Simulation summary

With DFT (LDA), we obtain for Ti5Co3 (P4/mmm) (at 9 GPa) a calculated electronic band gap of 0.00 eV. With evGW0@r2SCAN, we obtain for stannite Cu2ZnSiTe4 (I-42m) ((110) in-plane biaxial strain of +3%) a calculated electronic band gap of 0.47 eV. When unstrained Cu2ZnSiTe4 (stannite, I-42m) is measured, the band gap is 1.47 eV (300 K, direct).